{"formula": "subsurface interstitial B under the Ni-terminated δ-Ni2Si(100) surface", "case": "axes b < a < c, 1.9 B atoms/nm², most stable site up to 2.15 Å deep", "xc": "RPBE on rescaled rev-vdW-DF2 geometries", "remark": "the same calculation in rev-vdW-DF2 missed its lab check on pure metals; the clean slab may be magnetic", "B absorption energy E_abs referenced to gas-phase BH3 − 3/2 H2 (negative values are exothermic) [eV]": -0.70}
{"formula": "indium zinc oxide (amorphous, 1 In per 5 Zn)", "case": "O atom (bonded to 1 In and 3 Zn at 1.94 to 2.17 Å), pristine structure from quench run 4", "xc": "LAK on r²SCAN geometries", "remark": "such values missed their lab check; a learned potential made the glass; the sign means little, as η is near 1", "nuclear quadrupole coupling constant C_Q of ¹⁷O [MHz]": 2.49}
{"formula": "monoclinic zirconium dioxide", "case": "Nb(Zr)–La(Zr), minimum-energy configuration at every charge state", "xc": "DD-r²SCAN", "remark": "not checked against measurements", "P_min (q = 0), lowest principal value of the elastic dipole tensor Pij (P > 0 for expansion) [eV]": 7.3, "intermediate eigenvalue of the elastic dipole tensor in charge state 0 (positive for lattice expansion) [eV]": 12.7, "maximum eigenvalue of the elastic dipole tensor Pij for q = 0 (positive = expansive) [eV]": 18.2}
{"formula": "zinc-blende gallium(III) arsenide", "sg": "F-43m", "case": "As(i) defect, net spin moment: 0 μB for charge +1, 1 μB for charge 0, metastable defect configuration for charge 0", "xc": "HISS", "remark": "other motions may carry the capture; one vibration describes it poorly; from an extrapolated curve; such barriers missed their lab check, and real ones can be far lower", "activation barrier for capture of a hole at charge 0, Marcus model [eV]": 0.06}
{"formula": "clean wurtzite ZnO(10-10)", "case": "Mo atom (bonded to 6 F, and to O of the surface) of intact adsorbed MoF6, surface coverage 0.75 nm⁻²", "xc": "r²SCAN ΔSCF on r²SCAN+rVV10 geometries", "remark": "not checked against measurements; at best metastable, as a reacted form is lower; a bond of the surface opens; less sure for a transition metal in a compound", "initial-state component of the Mo 3d5/2 binding energy shift with respect to Mo coordinated by 6 F atoms in gaseous MoF6 [eV]": -1.66}
{"formula": "(101) surface of α-cristobalite SiO2 with 4.9 Q³ silanols/nm²", "case": "band of the bend of OH bonded to Zr (mixed with the motion of the slab's own bonds; torsion of OH bonded to Si; one mode per cell) at the reacting site before the step Zr-O-H* + HfCl4 → Zr-O-HfCl3* + HCl (earlier: ZrCl4 binds at O-H and loses Cl as HCl, then H2O replaces the grafted group's Cl with OH, releasing HCl (three times)), supercell cross-section 1.6 nm²", "xc": "rev-vdW-DF2", "remark": "such values missed their lab check in r2SCAN+rVV10; less sure, as it couples to atoms that were held", "harmonic vibrational wavenumber ν̃ [cm^-1]": 626}
{"formula": "gas-phase reaction (CH3C5H4)Rh(C6H8) + CH3OH → Rh(CH3O)(C6H8) + CH3C5H5", "case": "MeCpH: 1-methylcyclopentadiene, chd: 1,3-cyclohexadiene", "xc": "r²SCAN-D4//ωB97X-D3(BJ)", "remark": "the same calculation in ωB97M-V missed its lab check on activation energies; the saddle lies below the separated products", "enthalpy of the singlet transition state relative to the separated reactants at 298 K [kJ/mol]": 102.9}
{"formula": "initially pristine α-Al2O3(1-102) with HF adsorbed at 12.3 nm⁻²", "case": "1.22 nm^2 surface supercell", "xc": "HSE06//r²SCAN+rVV10", "remark": "a rebuilt layer, which a real surface needn't reach", "valence band edge of the top half of the slab, referenced to the vacuum level [eV]": -8.97, "LUMO energy of the top half of the slab with respect to the vacuum level [eV]": -1.76}
{"formula": "reaction chd* → cyclo[CH2CHCHCHCHCH]* + H* on Ru(0001) precovered with 1.3 dmpd per nm²", "case": "1.59 nm² cell, chd: 1,3-cyclohexadiene, dmpd: 2,4-dimethylpentadienyl", "xc": "harmonic transition-state theory on optB88-vdW//rev-vdW-DF2", "remark": "the same calculation in rev-vdW-DF2 missed its lab check on clean surfaces' barriers; may be too fast, as any rise to the separated fragments isn't counted", "log10 of the rate constant of the forward reaction in s⁻¹ at 200 °C": 11.7, "log10 of the rate constant of the forward reaction in s⁻¹ at 300 °C": 11.9, "log10 of the rate constant of the forward reaction in s⁻¹ at 400 °C": 12.0}
{"formula": "reaction TaF4(NH2)(g) + e⁻ → TaF4(g) + NH2⁺(g) + 2e⁻", "xc": "CCSD(T)//ωB97X-D3(BJ)", "remark": "not checked against measurements", "thermodynamic threshold (T = 0 K) [eV]": 15.35}
{"formula": "tungsten disulphide", "case": "primary W recoil, 2H polytype, 6 S bonds, 150-atom cell, 0 K, lattice relaxed with r2SCAN+rVV10, recoil direction [-1 0.52 0.48 0.11], 36° from a bond, straight path passing 0.9 Å from the W atom 3.0 Å ahead, single trajectory, initial kinetic energy 35.7 eV", "xc": "r²SCAN molecular dynamics", "distance of the primary knock-on atom (PKA) from its initial position at 94.41 fs [Å]": 2.51, "distance of the primary knock-on atom (PKA) from its initial position at 140 fs [Å]": 3.12, "distance of the primary knock-on atom (PKA) from its initial position at 210.35 fs [Å]": 3.87, "distance of the primary knock-on atom (PKA) from its initial position at 314.52 fs [Å]": 4.14, "distance of the primary knock-on atom (PKA) from its initial position at 471.14 fs [Å]": 3.41, "distance of the primary knock-on atom (PKA) from its initial position at 704.32 fs [Å]": 2.53}
{"formula": "Ir(C2H4)Cp adsorbed on Ir(100)", "xc": "rev-vdW-DF2", "remark": "an adsorbate's ring lies on the surface, and has nearly left its metal", "shortest iridium-iridium bond from adsorbate to surface [Å]": 2.55, "shortest C–Ir bond length between adsorbate and surface [Å]": 2.12, "max. Ir-C bond length (adsorbate) [Å]": 2.17, "d_max(C-C) within the adsorbate [Å]": 1.51}
{"formula": "Br/Si(100)-(2×1) with Br-Si-Si-Br dimers", "case": "etch step (*Si)2(*SiBr)SiBr + H2O(g) + H2O(g) → (*Si)2(*SiBr)Si(OH) + HBr(g) + H2O(g) (H2O replacing Br, with a second H2O as the proton's relay), supercell cross-section 1.18 nm²", "xc": "r²SCAN+rVV10", "length of the newly formed Si–O bond in the product [Å]": 1.64}
{"formula": "the reaction H2O2* → OOH* + H* on Rh(111) precovered with 6.0 Cl per nm²", "case": "1.01 nm² cell", "xc": "r²SCAN+rVV10//rev-vdW-DF2", "remark": "the same calculation in rev-vdW-DF2 missed its lab check on clean surfaces' barriers; an adsorbed state may be short-lived; the slab's lower magnetic state isn't used", "forward activation barrier from the adsorbed reactant [eV]": 0.80, "reverse activation barrier from the separately adsorbed products [eV]": 0.41}
{"formula": "clean MgO(100)", "case": "surface O atom (bonded to 5 Mg, and to Si of the adsorbate; 0.1 Å above the adsorbate-free surface's top heavy atom) beside intact adsorbed SiH3(NMe2), surface coverage 0.71 nm⁻²", "xc": "PBEsol ΔSCF on r²SCAN+rVV10 geometries", "remark": "its lab check passed, but had no case like this", "EB(O 1s) (adsorbate-free surface E_vac = 0, calibrated to one experimental line) [eV]": 535.48, "EB(O 1s) − EB(substrate O 1s) [eV]": 1.44}
{"formula": "amorphous Ga2O3 (a-Ga2O3)", "case": "Ga atom (bonded to 4 O; 3.20 Å from the defect) at an O vacancy holding one H (charge +1; as H on metal; the missing O was bonded to 3 Ga; nearest metals Ga at 1.9 Å, Ga at 2.2 Å, Ga at 2.2 Å, Ga at 3.2 Å and Ga at 3.4 Å)", "xc": "LAK on r²SCAN geometries", "remark": "such values missed their lab check; a learned potential made the glass", "quadrupole interaction constant C_Q of the ⁷¹Ga nucleus [MHz]": -16.8}